Calculated properties

glassy WO3, reaction W-O + H2S → W-SH + H-O of one molecule with one W-O bond, one 2.02 Å bond taken as typical, in a 170° W–O–W linkage with 5 O on the attacked W and 2 W on the leaving-group O, on reaching the transition state by r2SCAN+rVV10 (remark: a learned potential made the glass; its cells are open ones, with large voids; the attacked bond doesn't fully break) -> Bader effective charge of the W being attacked 2.80 e, q_Bader(leaving O) -1.14 e, Bader charge on the S atom of the molecule -0.43 e, AIM charge on the hydrogen atom being transferred 0.59 e